First-principles data

Task: estimate the r²SCAN result for Bi₂Pd₂O₇ [Fd3̄m] (remark: has imaginary modes).
Answer: most negative phonon frequency -47 cm^-1 and maximum phonon wavenumber 625 cm^-1

Task: estimate the HSE06 + SOC result for LaAsTe [Pnma].
Answer: undoped electrical conductivity over relaxation time at 300 K 0.0014 ×10¹⁸ per Ω m s, undoped electrical conductivity over relaxation time at 600 K 0.15 ×10¹⁸ per Ω m s and undoped electrical conductivity over relaxation time at 900 K 0.90 ×10¹⁸ per Ω m s

Q: What does r²SCAN give for the Sc 2p core level of ScTa2Al4 [I4/mmm] (reference: scandium, in space group 194)?
A: The XPS binding energy referenced to EF is 398.77 eV, the XPS binding energy shift is 0.47 eV, the initial-state contribution to the core-level shift is 0.28 eV and the relaxation contribution to the binding energy shift is 0.19 eV.

Q: What does r2SCAN + SOC give for holes in the valence band of Na₃RhCl₆ [P3̄1c] (remark: The holes are so heavy that they may hop rather than move in bands, which the calculation assumes)?
A: The Seebeck coefficient S at T = 300 K and doping concentration 1e+18 cm⁻³ is 774 uV/K, the Seebeck coefficient S at T = 300 K and doping concentration 1e+19 cm⁻³ is 576 uV/K, the Seebeck coefficient S at T = 300 K and doping concentration 1e+20 cm⁻³ is 377 uV/K and the Seebeck coefficient S at T = 300 K and doping concentration 1e+21 cm⁻³ is 173 uV/K.

Q: What does HSE06 + SOC give for conduction-band electrons in BaPd(PO₄)₂ [C2/m]?
A: The Seebeck coefficient S at T = 600 K and doping concentration 1e+18 cm⁻³ is -752 uV/K, the Seebeck coefficient S at T = 600 K and doping concentration 1e+19 cm⁻³ is -554 uV/K, the Seebeck coefficient S at T = 600 K and doping concentration 1e+20 cm⁻³ is -356 uV/K and the Seebeck coefficient S at T = 600 K and doping concentration 1e+21 cm⁻³ is -160 uV/K.

Q: What does r²SCAN give for Pb₇SnTe₈ [Fm3̄m]?
A: The fixed-lattice dE_CBM/dT at 300 K is -0.06 meV/K, the ZPR_c at fixed lattice constants is -14 meV and the electron–phonon renormalisation of the conduction band minimum at 300 K with fixed lattice parameters is -29 meV.

Q: What does HSE06 + SOC give for holes in CuAu2InO6 [C2/c]?
A: The Seebeck coefficient S at T = 600 K and doping concentration 1e+18 cm⁻³ is 789 uV/K, the Seebeck coefficient S at T = 600 K and doping concentration 1e+19 cm⁻³ is 591 uV/K, the Seebeck coefficient S at T = 600 K and doping concentration 1e+20 cm⁻³ is 392 uV/K and the Seebeck coefficient S at T = 600 K and doping concentration 1e+21 cm⁻³ is 193 uV/K.

Task: estimate the r²SCAN result for LiCuO [I4/mmm] (300 K).
Answer: lattice thermal conductivity along the a axis within a single 100 nm grain 5.0 W/m·K, intragranular κ_lat along the b axis (grain size 100 nm) 5.0 W/m·K and single-grain lattice thermal conductivity κl (c axis, 100 nm grain) 4.3 W/m·K

Task: estimate the r²SCAN result for Ca₄Ru₆O₁₉ [I23].
Answer: vib. free energy (50 K) 66 meV/atom, vib. free energy (100 K) 65 meV/atom, vib. free energy (200 K) 56 meV/atom, vib. free energy (298 K) 40 meV/atom, vib. free energy (600 K) -46 meV/atom and vib. free energy (1000 K) -214 meV/atom

Q: What does r2SCAN + SOC give for holes in the valence band of Li₂O₂ [C2/m]?
A: The Seebeck coefficient S at T = 600 K and doping concentration 1e+18 cm⁻³ is 786 uV/K, the Seebeck coefficient S at T = 600 K and doping concentration 1e+19 cm⁻³ is 588 uV/K, the Seebeck coefficient S at T = 600 K and doping concentration 1e+20 cm⁻³ is 392 uV/K and the Seebeck coefficient S at T = 600 K and doping concentration 1e+21 cm⁻³ is 211 uV/K.

Task: estimate the r²SCAN result for EuAuP [P6₃/mmc].
Answer: dNN(Au–P) 2.48 Å and dNN(Eu–P) 3.23 Å

Task: estimate the r²SCAN result for La₂CuP₂O [C2/m] (600 K).
Answer: 50% thermal conductivity accumulation frequency at 100 nm grain size 63 cm^-1 and 90% thermal conductivity accumulation frequency at 100 nm grain size 152 cm^-1

Q: What does r²SCAN give for Ba₄SrO₅ [I4/m]?
A: The wavenumber of the most intense Raman band is 292 cm^-1, the percent area of the most intense Raman band is 51, the scattering efficiency per unit path length and solid angle of the strongest Raman peak is 16 ×10⁻⁹ per cm per sr, the sum of the scattering efficiencies of all Raman lines is 32 ×10⁻⁹ per cm per sr and the average electronic dielectric constant is 3.83.

Task: estimate the r²SCAN result for K₃ZnH₅ [I4/mcm].
Answer: wavenumber of the highest-lying longitudinal polar phonon 1558 cm^-1

Task: estimate the GGA-PBEsol result for beta-MnB.
Answer: ρ(300 K) 25.0 uOhm cm
As measured, it has a resistivity of 57 μΩ cm (293 K).

Task: estimate the r²SCAN result for TiV₂Se₄ [C2/m] (600 K).
Answer: κph 2.9 W/m·K, phonon thermal conductivity of the isotopically pure crystal 2.9 W/m·K, κ_lat (grain size 100 nm) 2.3 W/m·K, thermal diffusivity of the lattice 1.4 mm²/s, isochoric heat capacity per unit volume 2.06 MJ/(m³ K) and heat-capacity-weighted anharmonic phonon linewidth as a percentage of frequency 2.7